DFT results

Ti(N(CH3)2)4 adsorbed on Al-terminated γ-TiAl(110) / rev-vdW-DF2 / shortest bond from adsorbate Ti to surface Al: 3.18 Å / shortest bond from adsorbate N to surface Al: 1.98 Å / longest Ti-N bond length within the adsorbate: 2.23 Å / longest C-N bond length within the adsorbate: 1.48 Å